Computed values

Crystal	Symmetry	System	Functional	Remark	Result
Cd2HgSeTe2	P3m1	Bi substituting for Se, on 1 of 4 sublattice sites	revPBE	doubtful	net spin magnetic moment per cell 0.365 μB; highest spin magnetic moment among all atomic sites 0.132 μB
SiS2-type BeCl2	-	Te substituting for Cl, 5% Te-doped	r2SCAN+D3(BJ)	-	net spin magnetic moment per cell 1 μB; highest spin magnetic moment among all atomic sites 0.490 μB
YSc2InN4	I4/mmm	C substituting for N (next to 1 In, 4 Sc and 1 Y), on 1 of 16 sublattice sites	GGA-PBEsol	doubtful	net spin magnetic moment per cell 0.261 μB; highest spin magnetic moment among all atomic sites 0.050 μB
Rb2NiF6	Fm-3m	O substituting for F, 16.7% O-doped	GGA-PBEsol	-	net spin magnetic moment per cell 1 μB; highest spin magnetic moment among all atomic sites 0.642 μB
ordered WS1.5Se0.5	R3m	Cl substituting for S (site 1 of 3), on 1 of 12 sublattice sites	LDA	doubtful	net spin magnetic moment per cell 0.001 μB; highest spin magnetic moment among all atomic sites 0.000 μB
chalcopyrite MgSiN2	I-42d	neutral Si vacancy defect, 32-site supercell	PBE+D3(BJ)	-	net spin magnetic moment per cell 4 μB; highest spin magnetic moment among all atomic sites 0.687 μB
Ga5AlSb6	P3m1	neutral Sb vacancy defect (site 1 of 6), 36-site supercell	r2SCAN+rVV10	doubtful	net spin magnetic moment per cell 0.111 μB; highest spin magnetic moment among all atomic sites 0.017 μB
Y2Sc2In3N7	Imm2	C substituting for N (site 1 of 7), 14.3% C-doped	GGA-PBEsol	doubtful	net spin magnetic moment per cell 0.305 μB; highest spin magnetic moment among all atomic sites 0.123 μB
ordered Ga0.5Al0.5N	P3m1	C substituting for N (site 5 of 6), 16.7% C-doped	GGA-PBE	doubtful	net spin magnetic moment per cell 0.210 μB; highest spin magnetic moment among all atomic sites 0.097 μB
Heusler TiFe2Sn	Fm-3m	neutral antisite Fe on the Sn sublattice, 32-site supercell	GGA-PBE	doubtful: the moment doesn't fit the electron count, so bands are partly filled on this k-mesh	net spin magnetic moment per cell 4.222 μB; highest spin magnetic moment among all atomic sites 2.810 μB
Al2S3	Cc	Cl substituting for S (site 3 of 3), on 1 of 18 sublattice sites	GGA-PBE	-	net spin magnetic moment per cell 1 μB; highest spin magnetic moment among all atomic sites 0.219 μB
Sr2MnO4	I4/mmm	neutral antisite Mn on the Sr sublattice, 28-site supercell	GGA-PBEsol	doubtful: the moment doesn't fit the electron count, so bands are partly filled on this k-mesh	net spin magnetic moment per cell 4.778 μB; highest spin magnetic moment among all atomic sites 4.100 μB
ScTaO4	C2/c	neutral Sc vacancy defect, 24-site supercell	GGA-PBE	doubtful	net spin magnetic moment per cell 3 μB; highest spin magnetic moment among all atomic sites 0.530 μB
Al2PAs	P-4m2	neutral Al vacancy, 32-atom cell	PBE+D3	doubtful: the moment doesn't fit the electron count, so bands are partly filled on this k-mesh	net spin magnetic moment per cell 1.691 μB; highest spin magnetic moment among all atomic sites 0.352 μB
LuNbSe4	P-6m2	Ti substituting for Nb, (0001)-oriented, in-plane biaxial strain of -1%, 1 of 4 sites doped	vdW-DF-cx	doubtful	net spin magnetic moment per cell 0.008 μB
Ga5AlN6	Cm	neutral Ga vacancy (site 4 of 5), 36-atom cell	GGA-PBE	-	net spin magnetic moment per cell 3 μB; highest spin magnetic moment among all atomic sites 0.238 μB